Simulation summary

Si-site S at the coincidence heterointerface of CoSi₂(111) (Si termination) with Ru(0001), areal solute density 1/0.86 nm⁻², commensurate 7:13 surface cells, θ = 5.2°, ε(Ru) = 2%, 2%; r2SCAN (remark: not checked against measurements; an idealized interface, with no sites tried inside the Ru; the conductor would break within itself first); free-surface segregation energy from a substitutional site in bulk CoSi2 (negative if bound) (solute on the Ru fracture surface) -2.41 eV
gas-phase ligand-exchange reaction WF₆ + Al(CH₃)₃ → W(CH₃)F₅ + Al(CH₃)₂F; transition-state theory with Eckart tunneling on ωB97M-V//ωB97X-D3(BJ) (remark: not checked against measurements); log10 of the rate constant in cm³ molecule⁻¹ s⁻¹ (100 °C, high-pressure limit) -18.4; log10 of the rate constant in cm³ molecule⁻¹ s⁻¹ (200 °C, high-pressure limit) -17.6; log10 of the rate constant in cm³ molecule⁻¹ s⁻¹ (300 °C, high-pressure limit) -17.0; log10 of the rate constant in cm³ molecule⁻¹ s⁻¹ (400 °C, high-pressure limit) -16.6
Cu(111) (clean surface), Cl atom (bonded to 3 Cu of the surface) of reacted Si(nPr)Cl3 (split into C3H7Cl2Si (on Cu) and Cl (on Cu)), coverage 1.14 × 10¹⁴ cm⁻²; r2SCAN ΔSCF on r2SCAN+rVV10 geometries (remark: not checked against measurements; other products may be lower); core-level Cl 2p3/2 binding-energy shift (relative to Cl bonded to Si in gaseous Si(nPr)Cl3, after adding the adsorbate-free surface's work function) -2.99 eV; initial-state part of the Cl 2p3/2 shift (relative to Cl bonded to Si in gaseous Si(nPr)Cl3, after adding the adsorbate-free surface's work function) 0.18 eV; final-state (screening) part of the Cl 2p3/2 shift (relative to Cl bonded to Si in gaseous Si(nPr)Cl3, after adding the adsorbate-free surface's work function) -3.17 eV
ZrB₂ (space group P6/mmm, no. 191), Ni impurity, chemical potentials bounded by the elemental phases or spontaneous vacancy formation, competing compounds not considered; RPBE on r2SCAN geometries (remark: the same calculation in r2SCAN missed its lab check; may not be converged with the cell's size; this route is in doubt); equilibrium activation energy of diffusion by Zr vacancies, from its most stable site (Zr-rich) 12.91 eV; equilibrium activation energy of diffusion by Zr vacancies, from its most stable site (B-rich) 6.10 eV
bare Mo(110), reaction MoO2Cl2 → MoOCl2* + O* at a full inhibitor layer of butanoic acid (bound by nPrCOOH → C4H7O* + O* + ½ H2; 3.9 per nm²), 1.54 nm² cell; rev-vdW-DF2//r2SCAN+rVV10 (remark: not checked against measurements; a lower path may exist; the inhibitors move aside, over an unknown barrier; the top may be a constrained point on the way into the layer); transition-state energy (relative to the separated reactants) -0.17 eV; shift of the transition-state energy by the inhibitor (inhibited less uninhibited surface, each at its best site) 4.47 eV
gaseous HfFCl⁺, doublet, cation of: chlorofluorohafnium; ωB97X-D3(BJ); zero-point energy 0.083 eV
RhSi (space group P2₁3, no. 198), antisite Si on the Rh sublattice (Si(Rh)); PBEsol + dilute-defect thermodynamics with r2SCAN vibrations (remark: not checked against measurements); log10 of the equilibrium concentration per lattice site at 400 °C (stoichiometric crystal) -25.1; log10 of the equilibrium concentration per lattice site at 400 °C (0.2 at.% excess Rh) -35.8; log10 of the equilibrium concentration per lattice site at 400 °C (0.2 at.% excess Si) -11.5
diffusion of the Si vacancy along the coincidence interface of tetragonal MoSi2(110) with β-Si3N4(0001), 3:1 supercell match, relative rotation 29.9°, with the strain (3.1% and 2.8%) applied to Si₃N₄; PBEsol (remark: the same calculation in r2SCAN missed its lab check; an idealized interface); segregation energy from the same defect in bulk MoSi2 (negative if bound) -0.49 eV
amorphous In-Ga-Zn-O (In:Ga:Zn = 4:2:3), O atom (bonded to 1 In and 3 Zn; 3.02 Å from the defect) at an O vacancy (charge +2; the missing O was bonded to 1 In, 1 Ga and 2 Zn; nearest metals Zn at 2.1 Å, In at 2.5 Å, Ga at 2.6 Å, Zn at 2.7 Å and Zn at 3.5 Å); LAK on r2SCAN geometries (remark: such values missed their lab check; a learned potential made the glass; includes a lasting rearrangement of the glass); quadrupole coupling C_Q of ¹⁷O 2.14 MHz
alpha-Al2O3 (space group R-3c), Ge on Al's site, charge +1, atom: O with 1 Ge at 1.85 Å and 3 Al at 1.89 to 2.02 Å, 1.8 Å from the defect; HSE06 ΔSCF on r2SCAN geometries (remark: such values missed their lab check); core-level O 1s binding-energy shift (relative to the perfect crystal) 0.89 eV
amorphous In-Ga-Zn-O (In:Ga:Zn = 2:1:1), O atom (bonded to 2 In and 1 Ga; to 3 In and 1 Ga without the defect; 3.90 Å from the defect) at interstitial H (charge -1; as H on metal; nearest metals In at 1.7 Å, Zn at 2.3 Å, Ga at 3.0 Å, In at 3.4 Å and In at 3.4 Å); HSE06 on r2SCAN geometries (remark: such values missed their lab check; a learned potential made the glass; usually not the lowest form at this charge); quadrupole coupling C_Q of ¹⁷O -2.70 MHz
diamond cubic Si (space group Fd-3m), interstitial W, charge +1, spin 1/2, about C3v symmetry, nucleus: Si with 4 Si at 2.34 to 2.38 Å and 1 W at 2.50 Å, 2.5 Å from the atom with the most spin; r2SCAN on HSE06 geometries (remark: sensitive to the k-mesh; rough, as it's sensitive to the k-mesh; the isotropic part lacks core polarization); isotropic ²⁹Si hyperfine coupling a 37.6 MHz; axial ²⁹Si hyperfine coupling b (A∥ = a + 2b) -1.50 MHz